First-principles data

Task: estimate the DFT (r2SCAN) result for Mn2PBr (Cm, No. 8) (uniaxially strained by -2% along [100]).
Answer: calculated band gap 0.00 eV

Q: What does GW (G₀W₀@PBE) give for 4H-carborundum ((0001) biaxial strain, ε = +2%)?
A: The calculated band gap is 2.93 eV.
Experimentally, unstrained SiC (4H, P63mc) has a band gap of 3.27 eV (indirect, exciton gap).

Task: estimate the AM05 result for ilmenite CoMnO3.
Answer: calculated band gap 0.00 eV

Q: What does r²SCAN+D3(BJ) give for MoReS4 (molybdenum rhenium sulfide) (Pm, No. 6) (+1% strain along [100], no Poisson relaxation)?
A: The calculated band gap is 0.00 eV.

Task: estimate the DFT (r2SCAN) result for CuIn2SnO6 (copper indium tin oxide) (P-6m2, No. 187) (under an applied pressure of 20 GPa).
Answer: calculated band gap 0.00 eV

Q: What does DFT (LDA) give for ordered Sr0.5Ca0.5Te (R-3m, No. 166)?
A: The calculated band gap is 1.28 eV.

Task: estimate the DFT (r2SCAN) result for ordered Pt2Ge1.5Si1.5 (P-6m2, No. 187).
Answer: calculated band gap 0.00 eV

Q: What does vdW-DF-cx give for WVAs2Cl2 (P-6m2, No. 187) (under an applied pressure of 4 GPa)?
A: The calculated band gap is 0.00 eV.

Task: estimate the GW (G₀W₀@PBE) result for BeZnO2 (beryllium zinc oxide) (P3m1, No. 156) ((0001) biaxial strain, ε = -0.75%).
Answer: calculated band gap 4.02 eV

Q: What does B3LYP give for wurtzite LiF (P63mc)?
A: The calculated band gap is 10.36 eV.
In experiments on LiF (Fm-3m), the band gap is 14.2 eV (bulk).

Q: What does DFT-PBE give for HfZr (P-6m2) (+3% biaxial strain in the (0001) plane)?
A: The calculated band gap is 0.00 eV.

Task: estimate the r²SCAN+rVV10 result for ordered Ge0.5Si0.5O2 (P21212, No. 18).
Answer: calculated band gap 4.09 eV